First-principles data

[RPBE//rev-vdW-DF2] *CHC → *C2 + *H on CoSi₂(111) (Si-terminated): forward activation barrier from the adsorbed reactant = 1.44 eV
[RPBE//rev-vdW-DF2] the reaction CH2OH* → HCHO* + H* on Si-terminated PtSi(011) (axes b < a < c): forward activation barrier from the adsorbed reactant = 0.99 eV
[rev-vdW-DF2] the reaction Zn(C2H5)(hfac)* → Zn(hfac)* + C2H5* on Ir(111), hfac: hexafluoroacetylacetonate (remark: this method missed its lab check): forward activation barrier from the adsorbed reactant = 0.13 eV, transition-state energy referenced to the vapor-phase reactant = -2.45 eV
[optB88-vdW//rev-vdW-DF2] Mo(CH₂CHCHCH₂)(CH₂CHCCH₂)(a) → Mo(CH₂CHCHCH₂)(a) + CH₂CHCCH₂(a) on the molybdenum (110) surface (remark: the same calculation in rev-vdW-DF2 missed its lab check; the barrier may be far too high, as the path may not begin at the reactant's lowest pose): forward activation barrier from the adsorbed reactant = 1.07 eV
[rev-vdW-DF2] CH₂NH(ads) → CH₂(ads) + NH(ads) on mixed-terminated (Al/Rh) RhAl(110) (remark: this method missed its lab check): forward activation barrier from the adsorbed reactant = 1.01 eV, transition-state energy referenced to the vapor-phase reactant = -0.36 eV
[optB88-vdW//rev-vdW-DF2] the reaction N2H4* → 2 NH2* on Ru(0001) precovered with 1.3 (EtCp) per nm², 1.59 nm² cell (remark: the same calculation in rev-vdW-DF2 missed its lab check on clean surfaces' barriers): forward activation barrier from the adsorbed reactant = 0.27 eV, activation energy of the reverse reaction from the separately adsorbed products = 2.00 eV
[RPBE//rev-vdW-DF2] the reaction CCN* → C2* + N* on Si-terminated tetragonal WSi2(112) (remark: a much lower path may exist): forward activation barrier from the adsorbed reactant = 2.04 eV
[RPBE//rev-vdW-DF2] *CH₃CHCH → *CH₃CCH + *H on TaSi₂(101̄2) (Si-terminated): forward activation barrier from the adsorbed reactant = 0.85 eV
[r2SCAN+rVV10//rev-vdW-DF2] decomposition of surface-bound CH₂NH₂ to surface-bound CH₂ and NH₂ on silicon-terminated C54-TiSi₂(111) (remark: the same calculation in rev-vdW-DF2 missed its lab check): forward activation barrier from the adsorbed reactant = 1.28 eV
[r2SCAN+rVV10//rev-vdW-DF2] dissociative splitting of B2(ads) to 2 B(ads) over Si-terminated NiSi₂ (111) (remark: the same calculation in rev-vdW-DF2 missed its lab check): forward activation barrier from the adsorbed reactant = 1.91 eV
[RPBE//rev-vdW-DF2] CH₂C(C)CH₂* dissociation into CH₂CC* + CH₂* on the nitrogen-terminated (101̄1) surface of ε-TaN: forward activation barrier from the adsorbed reactant = 1.43 eV
[r2SCAN+rVV10//rev-vdW-DF2] CH₂CH* → C₂H₂* + H* on Rh(211) (remark: the same calculation in rev-vdW-DF2 missed its lab check; the slab's lower magnetic state isn't used): forward activation barrier from the adsorbed reactant = 0.23 eV